Computed values

According to r2SCAN+rVV10, tetragonal CsAgH2 in #123 has a net magnetic moment of 0.00 μB per atom.
At the r2SCAN level, cubic LaHO in #216 shows a net magnetic moment of 0.00 μB per atom.
According to rev-vdW-DF2, triclinic NbOBr2 in #2 has a net magnetic moment of 0.00 μB per atom.
According to r2SCAN+D4, rhombohedral PoS2 in #166 has a net magnetic moment of 0.00 μB per atom.
According to r2SCAN, rammelsbergite (NiAs2) has a net magnetic moment of 0.00 μB per atom.
At the r2SCAN+rVV10 level, Zn3Te in Pm-3m shows a net magnetic moment of 0.00 μB per atom.
According to r2SCAN+rVV10, hexagonal TiCuGa in #194 has a net magnetic moment of 0.00 μB per atom.
At the r2SCAN+rVV10 level, monoclinic RbAgAu2Te2 in #12 shows a net magnetic moment of 0.00 μB per atom.
According to PBEsol, orthorhombic NaLaRhH6 in #47 has a net magnetic moment of 0.00 μB per atom.
According to r2SCAN+rVV10, triclinic MgGa2Te2Se2 in #1 has a net magnetic moment of 0.00 μB per atom.
At the HSE06 level, BaCuSbSe3 in Cc shows a net magnetic moment of 0.00 μB per atom.
According to HSE06, InAlTeO6 in P312 has a net magnetic moment of 0.00 μB per atom.
According to r2SCAN, monoclinic Rb3LuF6 in #15 has a net magnetic moment of 0.00 μB per atom.
At the r2SCAN+rVV10 level, tetragonal Rb2LiLaI6 in #87 shows a net magnetic moment of 0.00 μB per atom.
According to r2SCAN, tetragonal CaB2C2 in #140 has a net magnetic moment of 0.00 μB per atom.
At the rev-vdW-DF2 level, trigonal GeF2 in #164 shows a net magnetic moment of 0.00 μB per atom.
According to r2SCAN+rVV10, WC-type ZrS has a net magnetic moment of 0.00 μB per atom.
At the r2SCAN+D4 level, Lu2C3Cl2 in P-3m1 shows a net magnetic moment of 0.00 μB per atom.
According to r2SCAN+D4, trigonal Ge2Br in #164 has a net magnetic moment of 0.00 μB per atom.
At the PBEsol level, Y3Mg4Ru2 in I4/mmm shows a net magnetic moment of 0.00 μB per atom.
At the r2SCAN level, cubic MgPt2Ga in #225 shows a net magnetic moment of 0.00 μB per atom.
At the r2SCAN level, AgSCN in R3m shows a net magnetic moment of 0.00 μB per atom.
At the r2SCAN level, hexagonal BaIr2In6Ga3 in #191 shows a net magnetic moment of 0.00 μB per atom.
At the r2SCAN+rVV10 level, monoclinic Zn4Te5 in #5 shows a net magnetic moment of 0.00 μB per atom.